First-principles data

thorium digermanide (ThGe<sub>2</sub>), (001) surface slab, thickness ~10 Å, Sc replacing the outermost Th atoms by PBEsol => average DOS within approximately ±0.2 eV of the Fermi level 0.519 states/eV per atom
Sn3S2Se4 (R3), sheet, 1 layer by PBE+D3(BJ) => ⟨d<sub>NN</sub>⟩ 2.653 Å, vertical height h between the lowest and highest atoms 3.232 Å, a 6.530 Å
germanium carbide (GeC) (P6<sub>3</sub>/mmc), nanosheet, N = 5 layers by rSCAN => computed E<sub>g</sub> 0.78 eV
titanium monosilicide (TiSi), (010) surface slab, thickness ~7 Å, Al replacing the outermost Si atoms by AM05 => average DOS within approximately ±0.2 eV of the Fermi level 0.908 states/eV per atom
silver (Ag) (Fm-3m), Mn substitutional, 1 out of 27 by PBEsol => total spin moment m<sub>s</sub> of the cell 4.742 Bohr magnetons, highest spin magnetic moment among all atomic sites 4.094 Bohr magnetons
HfTa<sub>2</sub>NbC<sub>4</sub>(010) surface (C2/m), film 4.8 angstroms in thickness by r2SCAN => electron work function 3.89 eV
CuPt-ordered In<sub>0.5</sub>Al<sub>0.5</sub>P(11-20) surface (R3m), film 6.0 angstroms in thickness by HSE06@PBE => electron affinity (EA) 4.66 eV
orthorhombic tridymite (silica) (C222<sub>1</sub>), (110) surface, film 4.3 angstroms in thickness by PBEsol => ⟨d<sub>NN</sub>⟩ 1.641 Å, distance between the top and bottom atomic planes of the slab 2.267 Å, minimum nearest-neighbour distance 1.623 Å